Simulation summary

Task: estimate the v2-sregTM result for cubic RuW (space group Pm-3m) (keeping the TiRu lattice) (remark: doubtful).
Answer: highest spin moment of any atom 0.551 μ_B

Task: estimate the hybrid DFT (HSE06) result for monoclinic ordered AlP0.5Sb0.5 (space group Cm) (keeping the Ga2PSb lattice).
Answer: calculated electronic band gap 1.40 eV

Task: estimate the DFT (r2SCAN) result for hexagonal CoIrTa (space group P63/mmc).
Answer: electronic density of states near the Fermi level (within about 0.2 eV) 0.693 states/eV per atom, isotropic shear modulus μ (Hill approximation) 137.0 GPa, Hill-averaged Young's modulus 356.8 GPa, elastic modulus C11 514.3 GPa, elastic modulus C12 245.3 GPa and elastic modulus C13 156.1 GPa

Task: estimate the DFT (r2SCAN) result for tetragonal GaMnGe (space group P4/nmm) (uniaxial strain ε = -0.8% along [100]).
Answer: magnetic moment 1.01 μB/atom
Experiment gives unstrained GaMnGe (Cu2Sb type, P4/nmm) a saturation moment per atom of 0.553 μB.

Q: What does DFT-PBEsol give for Mo2IrSi3 (space group P4/mmm) (+3% biaxial strain in the (110) plane) (remark: without LO-TO splitting)?
A: The highest phonon wavenumber at q = 0 (without LO–TO splitting) is 361 cm-1.

Q: What does hybrid DFT (HSE06) give for rock-salt MgSe (+4.5% (110) biaxial strain)?
A: The calculated electronic band gap is 2.21 eV.
In the lab, unstrained MgSe (zinc blende, F-43m) shows a band gap of 4.05 eV (300 K).

Task: estimate the PET-MAD-S 1.6 (machine-learned potential) result for cubic ordered Ta0.5Nb0.5Al2 (space group F-43m).
Answer: bulk modulus B_0 152 GPa

Task: estimate the DFT (LDA) result for tetragonal ordered MoGe0.5Si1.5 (space group P4/mmm).
Answer: formation energy from the elements -0.48 eV/atom

Task: estimate the PET-OMat-S (machine-learned potential) result for Cs2Sn2Te5S (space group P1).
Answer: average volume per atom 44.1 A^3/atom

Task: estimate the DFT-PBEsol result for InTi2N MAX phase.
Answer: electronic density of states near the Fermi level (within about 0.2 eV) 0.564 states/eV per atom

Task: estimate the optB88-vdW result for monoclinic GaSn2CuO4 (space group C2/m) (uniaxial strain ε = +3% along [001]).
Answer: average volume per atom 15.3 A^3/atom

Q: What does DFT (r2SCAN) give for tetragonal Cd2GeTe4 (space group I-4)?
A: The electron band mass is 0.13 mₑ.

Task: estimate the DFT (LDA) result for tetragonal AgO (space group P42/mmc).
Answer: formation energy from the elements -0.29 eV/atom
Measurements on AgO (P21/c) find a formation enthalpy of -0.0629 eV/atom (298 K).

Q: What does DFT-PBEsol give for MgPt2Al (space group P4/mmm)?
A: The formation energy from the elements is -0.96 eV/atom.

Task: estimate the rev-vdW-DF2 result for trigonal Sn3ZrS3Se5 (space group P3m1).
Answer: direction-averaged hole mass m_h (harmonic mean) 0.586 mₑ

Q: What does DFT-PBEsol give for Co2B (space group C2/m)?
A: The magnetic moment is 0.58 μB/atom.
As measured, Co2B (I4/mcm) has a saturation moment per atom of 0.507 μB (printed per 3d atom).

Q: What does hybrid DFT (HSE06) give for rhombohedral GaTi2N (space group R-3m) (+2.25% [1-100]/[0001] shear strain)?
A: The frequency of the lowest Γ-point optical mode (negative values denote imaginary frequencies) is 125.7 cm-1.

Task: estimate the DFT (LDA) result for BTeF (space group R3m).
Answer: elastic modulus C13 7.82 GPa, elastic modulus C33 33.91 GPa, elastic modulus C44 8.72 GPa and ν (Hill average) 0.218

Task: estimate the GLLB-SC result for cubic BaF2 (space group Fm-3m) (+1.6% biaxial strain in the (110) plane).
Answer: calculated electronic band gap 12.52 eV
Experiment gives unstrained BaF2 (cubic fluorite, Fm-3m) a band gap of 11.0 eV.

Task: estimate the hybrid DFT (HSE06) result for rhombohedral In4BP2As3 (space group R3m).
Answer: electronic density of states near the Fermi level (within about 0.2 eV) 0.030 states/eV per atom

Task: estimate the DFT (r2SCAN) result for trigonal Al2InP2Sb (space group P3m1).
Answer: formation energy from the elements -0.39 eV/atom

Task: estimate the DFT-PBEsol result for tetragonal Al2AuBaGe (space group I4mm).
Answer: elastic modulus C33 108.5 GPa, elastic modulus C44 53.02 GPa, orientationally averaged unscreened plasma frequency 3.769 eV, in-plane Drude plasma frequency 4.304 eV, Drude plasma frequency for light polarized along c 2.358 eV and ρ_0λ averaged over transport directions 22.99 10⁻¹⁶ Ω m²

Task: estimate the hybrid DFT (HSE06) result for tetragonal HgAg2GeTe4 (space group I-4) (+0.75% (001) biaxial strain).
Answer: calculated electronic band gap 0.56 eV

Q: What does DFT (LDA) give for trigonal Os2SrO6 (space group P-31m)?
A: The elastic modulus C44 is 45.45 GPa, the ν (Hill average) is 0.348, the polycrystalline longitudinal elastic wave velocity v_l is 4.469 km s⁻¹, the polycrystalline transverse sound velocity is 2.157 km s⁻¹ and the Θ_D (elastic) is 304.6 K.

Q: What does r2SCAN+rVV10 give for monoclinic SO3 (space group P21/c) (+2.25% (001) biaxial strain)?
A: The strain energy is 1.990 meV/atom and the direction-averaged in-plane stress σ_ip (positive for tension) is 1.036 GPa.

Task: estimate the DFT (LDA) result for orthorhombic MgCa4Te4S (space group Immm).
Answer: direction-averaged hole mass m_h (harmonic mean) 0.519 mₑ

Task: estimate the DFT-PBEsol result for trigonal BaSrZn2SiGa (space group P3m1).
Answer: elastic modulus C44 26.49 GPa, ρ_0λ averaged over transport directions 20.19 10⁻¹⁶ Ω m², bulk resistivity × MFP, basal plane 14.91 10⁻¹⁶ Ω m², ν (Hill average) 0.272, polycrystalline longitudinal elastic wave velocity v_l 3.966 km s⁻¹ and polycrystalline transverse sound velocity 2.219 km s⁻¹

Task: estimate the hybrid DFT (HSE06) result for Y2O3 (space group Pbcn).
Answer: calculated electronic band gap 5.96 eV
When Y2O3 (Ia-3) is measured, the band gap is 5.7 eV.

Q: What does PET-OMat-S (machine-learned potential) give for rhombohedral ZnGaInO4 (space group R3m)?
A: The average volume per atom is 12.2 A^3/atom.

Q: What does DFT (r2SCAN) give for monoclinic InScCs2Te4 (space group C2)?
A: The mean bond length between the In site and its 4 nearest neighbours is 2.804 Å.

Task: estimate the PET-OMat-S (machine-learned potential) result for Nb2PtAu (space group P4/mmm).
Answer: isotropic shear modulus μ (Hill approximation) 82.87 GPa, Hill-averaged Young's modulus 217.8 GPa, elastic modulus C11 251.8 GPa, elastic modulus C12 163.2 GPa, elastic modulus C13 156.7 GPa and elastic modulus C33 302.8 GPa

Task: estimate the BEEF-vdW result for tetragonal CuPt2 (space group I4/mmm).
Answer: average volume per atom 14.8 A^3/atom